DFT results

Formula, Symmetry, System, Theory, Remark, Result
monoclinic AlN5Sc2Y2 (100), C2/m, 18.8 Å slab, r²SCAN, -, mean nearest-neighbour distance 2.154 Å; z_max − z_min of the slab's atomic positions 17.60 Å; min. internuclear distance 1.849 Å
hexagonal Nb3S6V, P6_322, -, PBEsol, -, "near-Fermi-level density of states (DOS, window half-width ≈ 0.4 eV) 0.173 states/eV per atom; spin polarization near the Fermi level 56.23 %; largest on-site spin moment 1.663 μ_B"
tetragonal AgPt2Y5, I4/mcm, "neutral Y-on-Ag antisite (YAg), 32-atom host supercell, chemical potentials taken from the elemental phases", PBEsol, doubtful: it relaxed to a cell whose proportions differ from the given one's by over 8%, ΔE_f 1.61 eV
rhombohedral Al9CaSr2, R-3m, "substitutional Ba impurity at the Sr site (BaSr), 1-in-8 replacement", r2SCAN+SOC, -, energy of substitution 0.27 eV
cubic GaRhV6, Pm-3, "neutral Ga vacancy (Vac(Ga)), simulation box of 32 atoms", HISS, -, "near-Fermi-level density of states (DOS, window half-width ≈ 0.4 eV) 0.706 states/eV per atom"
hexagonal Al3La6Ni4RuSn, P-6m2, "neutral Ru-on-Ni antisite (RuNi) (12-fold site), 30-atom host supercell, chemical potentials taken from the elemental phases", vdW-DF-cx, doubtful: it includes the strain energy of another functional's geometry, ΔE_f 0.36 eV
triclinic CN5Nb4Ti2, P1, "substitutional P impurity at the N site (PN) (site 1 of 5), 1-in-15 replacement", r²SCAN, -, "cell length a 4.405 Å; unit cell dimension b 5.406 Å; unit-cell parameter c 6.272 Å; ⟨d_NN⟩ (dopant site, 6-fold coordination) 2.409 Å; change in cell volume per atom 3.049 %"
hexagonal Ga4Pd6Y, P-6m2, "neutral Ga vacancy (VGa) (9-fold site), simulation box of 33 atoms", optB88-vdW, -, "near-Fermi-level density of states (DOS, window half-width ≈ 0.4 eV) 0.402 states/eV per atom"